formula & space group & observed & method & result \\
\hline
Lu2MgHfO6 & P21/c & - & HSE06 & calculated least direct gap 6.74 eV \\
NaBa$_{2}$Sr$_{2}$SiS$_{4}$ & No. 81 & - & HSE06 & calculated least direct gap 2.05 eV; calculated band gap with spin-orbit coupling 1.47 eV \\
MgF$_{2}$ & No. 62 & MgF2 (P42/mnm): optical gap = 11.8 eV (single crystal, approximate one-photon absorption edge) & HSE06 & calculated least direct gap 9.23 eV \\
SrPtGe2Si2O10 & P-421c & - & PBE0 & calculated least direct gap 4.76 eV; density 4.61 g/cm³; energy above competing phases 20 meV/atom \\